| Formula | Symmetry | Case | Functional | Remark | Result |
|---|---|---|---|---|---|
| Ge4Si7C | P3m1 | +0.75% biaxial strain in the (0001) plane | DFT-r2SCAN | - | energy relative to the unstrained cell 1.442 meV/atom; mean in-plane stress, positive in tension 1.575 GPa |
| rhombohedral BiFeO3 | R3c, #161 | +3.6% shear strain between [1-100] and [11-20] | DFT-HSE06 | doubtful | hole mass (harmonic mean over directions) 1.771 m_e |
| Cr2S6Ti | C2/m, #12 | +1.5% uniaxial strain along [010], other dimensions held | DFT (LDA) | - | density of states within about 0.2 eV of the Fermi level 0.470 states/eV per atom; spin polarisation near the Fermi level 64.11 %; largest spin moment on one atom 2.643 μB |
| Ag7Bi3 | C2/m, #12 | on the lattice of Ag7In3 | DFT-HSE06 | - | calculated band gap 0.00 eV |